With transition-state theory on HSE06-D3(BJ)//r2SCAN+rVV10, we obtain for the reaction MoOF4 → MoOF3* + F* at a full inhibitor layer of bis(dimethylamino)dimethylsilane (bound by SiMe2(NMe2)2 + H* → SiC4H12N* + C2H7N; 1.8 per nm²) on amorphous Al2O3 film surface with an areal OH density of 7.2/nm² (10 Pa gas pressure, 1.11 nm² cell) (remark: not checked against measurements; from a constrained structure, not a true saddle; one patch of a glass that a learned potential made; the product can fall back, so it assumes a further step that takes 1 s; the slab has a lower form; the top may be a constrained point on the way into the layer; with estimated vibrations) a log10 of the net rate per site in s⁻¹, ignoring competing reactions (250 °C) of -0.3, a log10 of the net rate per site in s⁻¹, ignoring competing reactions (400 °C) of -3.3 and a log10 of the net rate per site in s⁻¹, ignoring competing reactions (550 °C) of -5.3. Calculations on the reaction O-H* + TiI4 → O-TiI3* + HI on methylated amorphous SiO2 with 2.8 Si-CH3/nm² and 1.4 OH/nm² (model of SiOCH) (10 Pa gas pressure, 1.45 nm² cell) with transition-state theory on ωB97M-V//r2SCAN+rVV10 (remark: r2SCAN+rVV10 missed its lab check on sticking probabilities; one patch of a glass that a learned potential made; the slab may have a lower form) yield a log10 of the net rate per site in s⁻¹, ignoring competing reactions (150 °C) of 0.6, a log10 of the net rate per site in s⁻¹, ignoring competing reactions (250 °C) of 0.3, a log10 of the net rate per site in s⁻¹, ignoring competing reactions (350 °C) of 0.0 and a log10 of the net rate per site in s⁻¹, ignoring competing reactions (450 °C) of -0.1. Calculations on the reaction O-H* + Ti(NMe2)4 → O-Ti(NMe2)3* + HNMe2 (Ti(NMe2)4 = tetrakis(dimethylamido)titanium) on amorphous HfO2 film surface with an areal OH density of 6.7/nm² (10 Pa gas pressure, 1.19 nm² cell) with transition-state theory on HSE06-D3(BJ)//r2SCAN+rVV10 (remark: r2SCAN+rVV10 missed its lab check on sticking probabilities; includes a rearrangement of the surface; one patch of a glass that a learned potential made; other bonds change too) yield a log10 of the net rate per site in s⁻¹, ignoring competing reactions (150 °C) of 4.2, a log10 of the net rate per site in s⁻¹, ignoring competing reactions (250 °C) of 4.2, a log10 of the net rate per site in s⁻¹, ignoring competing reactions (350 °C) of 4.1 and a log10 of the net rate per site in s⁻¹, ignoring competing reactions (450 °C) of 4.0. Calculations on the reaction MoCl5 → MoCl4* + Cl* at a full inhibitor layer of trichloro(propyl)silane (bound by Si(nPr)Cl3 → SiC3H7* + 3 Cl*; 2.0 per nm²), less one molecule per cell, on clean molybdenum (110) surface (10 Pa gas pressure, 1.54 nm² cell) with transition-state theory on optB88-vdW//r2SCAN+rVV10 (remark: not checked against measurements; an unconfirmed saddle; the inhibitors move aside, over an unknown barrier; the product can fall back, so it assumes a further step that takes 1 s; the reference layer relaxed to a lower form; with estimated vibrations) yield a log10 of the net rate per site in s⁻¹, ignoring competing reactions (250 °C) of 3.0, a log10 of the net rate per site in s⁻¹, ignoring competing reactions (400 °C) of 2.3 and a log10 of the net rate per site in s⁻¹, ignoring competing reactions (550 °C) of 1.9. With transition-state theory on optB88-vdW//r2SCAN+rVV10, we obtain for the reaction [C6H13S]* + HfCp(NMe2)3 → NMe2* + [C6H13S]Hf(C5H5)(NMe2)2 (HfCp(NMe2)3 = (cyclopentadienyl)tris(dimethylamido)hafnium) at a full inhibitor layer of hexanethiol (bound by HexSH → C6H13S* + ½ H2; 6.1 per nm²) on bare Cu(111) (1.48 nm² cell, gas at 10 Pa) (remark: not checked against measurements; a structure isn't fully relaxed; a surface atom is drawn up, over an unknown barrier; from a constrained structure, not a true saddle; the final products' energy is unknown; with estimated vibrations) a log10 of the net rate per site in s⁻¹, ignoring competing reactions (150 °C) of -31.7, a log10 of the net rate per site in s⁻¹, ignoring competing reactions (250 °C) of -26.1 and a log10 of the net rate per site in s⁻¹, ignoring competing reactions (350 °C) of -22.3. Calculations on the reaction [C2H2N3]* + HfCl4 → Cl* + [C2H2N3]HfCl3 at a full inhibitor layer of 1,2,4-triazole (bound by triazole + NH2* → C2H2N3* + NH3; 3.4 per nm²) on NH2/NH-terminated amorphous Si3N4 (4.3 NH2/nm², 4.3 NH/nm²) (10 Pa gas pressure, 1.16 nm² cell) with transition-state theory on rev-vdW-DF2//r2SCAN+rVV10 (remark: not checked against measurements; its edge-sharing tetrahedra may be unusually reactive; one patch of a glass that a learned potential made; the slab has a lower form; with estimated vibrations) yield a log10 of the net rate per site in s⁻¹, ignoring competing reactions (150 °C) of -13.3, a log10 of the net rate per site in s⁻¹, ignoring competing reactions (250 °C) of -9.4 and a log10 of the net rate per site in s⁻¹, ignoring competing reactions (350 °C) of -8.1. With transition-state theory on rev-vdW-DF2//r2SCAN+rVV10, we obtain for the reaction Hf(NMe2)4 → C8H23HfN4* + H* (by C-H scission; Hf(NMe2)4 = tetrakis(dimethylamido)hafnium) at a full inhibitor layer of methanethiol (bound by MeSH → CH3S* + ½ H2; 6.3 per nm²), less one molecule per cell, on clean ruthenium (0001) surface (10 Pa gas pressure, 1.57 nm² cell) (remark: not checked against measurements; assumes that the H is carried off; the inhibitors move aside, over an unknown barrier; with estimated vibrations) a log10 of the net rate per site in s⁻¹, ignoring competing reactions (150 °C) of -8.8, a log10 of the net rate per site in s⁻¹, ignoring competing reactions (250 °C) of -8.4 and a log10 of the net rate per site in s⁻¹, ignoring competing reactions (350 °C) of -8.1. With transition-state theory on optB88-vdW//r2SCAN+rVV10, we obtain for the reaction [C2H5O]* + Hf(NMe2)4 → NMe2* + [C2H5O]Hf(NMe2)3 (Hf(NMe2)4 = tetrakis(dimethylamido)hafnium) at a full inhibitor layer of ethanol (bound by EtOH → C2H5O* + ½ H2; 6.7 per nm²), less one molecule per cell, on clean tungsten (110) surface (10 Pa gas pressure, 1.48 nm² cell) (remark: not checked against measurements; from a constrained structure, not a true saddle; its electronic state is in doubt; the final products' energy is unknown; the reference layer relaxed to a lower form; with estimated vibrations) a log10 of the net rate per site in s⁻¹, ignoring competing reactions (150 °C) of -40.2, a log10 of the net rate per site in s⁻¹, ignoring competing reactions (250 °C) of -33.9 and a log10 of the net rate per site in s⁻¹, ignoring competing reactions (350 °C) of -29.5.